Computed values

At the rVV10 level, monoclinic MgVI3Br (space group No. 12) (remark: doubtful) shows an effective mass of electrons of 1.29 mₑ.
According to HSE06, tetragonal K2Ba2BiSb (space group No. 115) ((100) in-plane biaxial strain of -2.25%, no out-of-plane cell relaxation) has a theoretical Eg (direct) of 1.540 eV.
According to DD-RSH-CAM, tetragonal Ga2SiS (space group No. 122) (+1% [100] uniaxial strain) (remark: doubtful: the step to a band edge, which was taken from another method's bands, may not hold here) has a theoretical bandgap of 2.1 eV.
At the PET-OMat-S (machine-learned potential) level, monoclinic lithium nickel oxide (space group No. 14) shows a B0 of 115 GPa.